| Compound | Space group | System | Method | Remark | Formation energy [eV per atom] |
|---|---|---|---|---|---|
| Ba$_2$TiSnO$_6$ | No. 123 | - | DFT (PBE) | doubtful: it includes the strain energy of another functional's geometry | -2.59 |
| ordered Ta$_{0.5}$Nb$_{0.5}$P | No. 5 | C2 ordering | DFT (PBEsol) | - | -1.07 |